r2SCAN meta-GGA gives an In atom (bonded to 5 O; 3.73 Å from the defect) at interstitial H (charge -1; as H on metal; nearest metals Ga at 1.5 Å, In at 3.0 Å, Ga at 3.2 Å, Ga at 3.4 Å and Ga at 3.5 Å) in amorphous InGaZnO4 of low density (4.75 g/cm³) (remark: not checked against measurements; a learned potential made the glass; usually not the lowest form at this charge; without the cell's charged background, about 0.2 eV higher per unit of positive charge; with the core hole its sign may differ) an initial-state In 1s binding-energy shift (relative to its element's mean in the defect-free film) of -0.10 eV and an initial-state In 1s binding-energy shift (relative to the same atom without the defect) of -0.11 eV.